DFT results

| Crystal | System | Theory | Remark | Adsorption energy prior to reaction, negative for binding [eV] | Reaction energy for the lowest-energy site found, from separated reactants to product [eV] |
|---|---|---|---|---|---|
| bare monoclinic HfO2(-111) | reaction Hf(NMe2)4 → Hf(NMe2)3* + NMe2* (dissociative adsorption), 1.31 nm² cell | rev-vdW-DF2//r2SCAN+rVV10 | not checked against measurements | -3.16 | -3.45 |